Calculated properties

crystal, space group, theory, remark, bulk modulus [GPa]
Ca4Te3O, "Pm-3m, no. 221", SOGGA, -, 45
V2WIn, "P4/mmm, no. 123", HSE06, -, 159
InGaAl3N5, "R3m, no. 160", PET-OMAD-S (machine-learned potential), -, 176
Ag2SrGeCl6, R3, PBEsol, -, 36
Sn3CdSSe3, "R3m, no. 160", SevenNet-l3i5 (machine-learned potential), -, 28
ordered AgI0.25Cl0.75, "Pm-3m, no. 221", LDA, -, 65
Nb2Ta4Mo3, "P-3m1, no. 164", PET-OMAD-S (machine-learned potential), -, 194
MnCoNi2Te8, C2/m, rVV10, not the ground state, 44
In4GeP2S, "I-42m, no. 121", PET-MAD-S 1.6 (machine-learned potential), -, 57
Zr2W3N5, "P-6m2, no. 187", PET-MAD-S 1.6 (machine-learned potential), -, 257
Ga4Sn, "C2/m, no. 12", r2SCAN, -, 52
MgPbSn2Te4, P2/m, PBEsol, -, 47
Nb6VZn, "I4/mmm, no. 139", PET-OMat-S (machine-learned potential), -, 156
Pb2AlNbO6, "Fm-3m, no. 225", PBEsol, -, 185
Ti3TaSe6Te2, "P2/m, no. 10", rVV10, -, 37
TaHfV2N4, "Pmm2, no. 25", MACE-MPA-0 (machine-learned potential), -, 301
La2Zr2O5Te2, I4/mmm, MACE-MPA-0+D3(BJ) (machine-learned potential), doubtful: it relaxed to a cell whose proportions differ from the given one's by over 8%, 100
K2Na2ZrSe4, "C2/m, no. 12", PBEsol, -, 19
Nb6NiGa, "Pm-3, no. 200", PET-OMat-S (machine-learned potential), -, 162
WMoRu5Rh, "Amm2, no. 38", SevenNet-0 (machine-learned potential), -, 305
Ti2NbNi, P4/mmm, HSE06, -, 149
BaMg4Sn2Si, P4/mmm, PBEsol, -, 46
Cs2Au6Se3S, "Cm, no. 8", PBEsol, -, 13
RuNiCuGa, "F-43m, no. 216", HSE06, -, 200
Hg2SnGeAs4, "I-4, no. 82", SevenNet-0 (machine-learned potential), -, 47
Ga7NP3As3, "R3m, no. 160", PET-OMat-S (machine-learned potential), -, 71
BaEuIr2Ge6, "Amm2, no. 38", PBEsol, -, 98
SrCaCu4Si4, "Cmmm, no. 65", PBEsol, -, 99
SrYAl4, "I-4m2, no. 119", PBEsol, -, 58
BaAgSn, "Imm2, no. 44", PET-OMat-S (machine-learned potential), -, 36
Cs4TlICl4, "I4/m, no. 87", PBEsol, -, 14
CdAlAsSe, "R3m, no. 160", PET-OMAD-S (machine-learned potential), -, 59